Calculated properties

When Bi_Pb in PbZn3S4 in P-43m, #215 (substituted fraction x = 1/4) is calculated with TASK, the calculated widest gap near the Fermi level is 1.964 eV and the calculated gap between filled and empty levels is 0.000 eV.
When neutral v_B (site 1 of 2) in rhombohedral NdAl3B4O12 (cell size N_atoms = 40) is calculated with HSE06 (remark: doubtful), the calculated widest gap near the Fermi level is 3.355 eV, the calculated gap between filled and empty levels is 0.689 eV and the net spin moment of the cell is 7 μB.
When Ru substituting for Pt in PtN2 in Pa-3 (1 in 8) is calculated with PBE0 (remark: doubtful: the run may have ended in a false, metastable or unconverged electronic or spin state), the calculated widest gap near the Fermi level is 1.361 eV, the calculated gap between filled and empty levels is 0.000 eV, the net spin moment of the cell is 0.250 μB and the largest spin moment on one atom is 0.015 μB.
When neutral v_Cd in Pb2CdTe3 in P-3m1, #164 (cell size N_atoms = 24) is calculated with r2SCAN, the calculated widest gap near the Fermi level is 0.365 eV and the calculated gap between filled and empty levels is 0.000 eV.
When Pt_Ni (site 1 of 2) in Mg2Ni3O8 in C2/m, #12 (substituted fraction x = 1/6) is calculated with B3PW91, the calculated widest gap near the Fermi level is 2.737 eV and the calculated gap between filled and empty levels is 2.737 eV.
When LiNbO3-type ZnGeO3 in R3c, #161 is calculated with r2SCAN0, the calculated widest gap near the Fermi level is 4.912 eV and the calculated gap between filled and empty levels is 4.912 eV.
When Zr_Nb (site 2 of 2) in Nb2MoO8 in P1, #1 (substituted fraction x = 1/6) is calculated with HSE06, the calculated widest gap near the Fermi level is 2.814 eV and the calculated gap between filled and empty levels is 0.000 eV.
When P_O (next to 1 Ti and 3 Zn) in ordered inverse spinel Zn2TiO4 (substituted fraction x = 1/16) is calculated with HSE06, the calculated widest gap near the Fermi level is 0.894 eV, the calculated gap between filled and empty levels is 0.894 eV, the net spin moment of the cell is 1 μB and the largest spin moment on one atom is 0.401 μB. Experiment gives undoped Zn2TiO4 (cubic inverse spinel, Fd-3m) an optical gap of 3.44 eV (direct Tauc plot, phase assigned within multiphase powder, diffuse reflectance Tauc plot).